DFT results

Compound; Symmetry; System; Theory; Remark; Result
Sr₆ZnAl; Cmmm, orthorhombic; -; optB86b-vdW; -; density of states within about 0.2 eV of the Fermi level 0.863 states/eV per atom
α-Hf; -; -; LDA; -; density of states within about 0.2 eV of the Fermi level 0.851 states/eV per atom
Pd₃PtCu₄; P4/mmm, tetragonal; 50% unlike-species pairs, P4/mmm ordering; HSE06; doubtful: it includes the strain energy of another functional's geometry; energy relative to the Im-3m order 3.205 meV/atom
HfSnSe₄; P3̄m1, trigonal; -; r²SCAN+D3(BJ); -; "lattice constant a 3.785 Å; lattice constant c 12.45 Å; density 6.594 g/cm³; mean distance to the nearest neighbour 2.686 Å; shortest distance from Sn to its first shell of neighbours 2.701 Å; longest distance from Sn to its first shell of neighbours 2.701 Å"
orthorhombic KAlO₂; -; +0.8% biaxial strain parallel to (001); r2SCAN; -; mean electron mass 0.43 electron masses
NaBaZnSb; F4̄3m, cubic; -; r2SCAN; -; volume 31.6 Å³ per atom
SnTiO₃; Amm2, orthorhombic; in the unit cell of GeTiO₃; r2SCAN; -; "mean distance to the nearest neighbour 1.918 Å; mean distance from the Sn site to its first shell of neighbours 2.195 Å"
Cs₂LuInI₆; I4/mmm, tetragonal; -; HLE16; -; theoretical band gap 3.41 eV
Cs₂MnF₂Cl₄; I4/mmm, tetragonal; -; MACE-MPA-0 (machine-learned potential); without LO-TO splitting; top optical phonon 576 cm⁻¹
C₆H₉N₃S₂; P2₁, monoclinic; -; rVV10; -; "density 1.348 g/cm³; mean distance to the nearest neighbour 1.186 Å; lattice constant a 6.057 Å; lattice constant c 10.29 Å; β of the conventional cell 92.37 °; mean distance from the S site to its first shell of neighbours 1.689 Å"
Ir3Sn4; R-3m; -; PBEsol; -; energy of formation -0.24 eV per atom
Ru2BiO6; P-31m; -; PBEsol+DMFT; -; "largest lasting moment of a d shell in the paramagnet 1.511 μB; largest instantaneous moment of a d shell 2.068 μB; mass enhancement of the quasiparticles 3.234"
Ti7Mo6; R-3m; +1.5% biaxial strain in the (0001) plane; r2SCAN; -; "density of states within about 0.4 eV of the Fermi level 1.064 states/eV per atom; energy relative to the unstrained cell 6.705 meV/atom; mean in-plane stress, positive in tension 4.389 GPa"
Ta₂TiGe; Cmcm, orthorhombic; -; PBEsol; -; lowest optical phonon at the zone centre (negative if imaginary) 25.96 cm⁻¹
Nb₂Mo₃Se₁₀; Cm, monoclinic; -3.6% biaxial strain parallel to (001); r²SCAN+D3(BJ); -; "longest distance from Nb to its first shell of neighbours 2.616 Å; strain normal to the (001) plane 1.225 %"
AgTaO3; Pm-3m; on the lattice of KTaO3; PBEsol; -; "elastic constant C44 57.87 GPa; Poisson's ratio (Hill average) 0.307; longitudinal speed of sound in a polycrystal 5.966 km/s; transverse speed of sound in a polycrystal 3.150 km/s; elastic Debye temperature 449.2 K"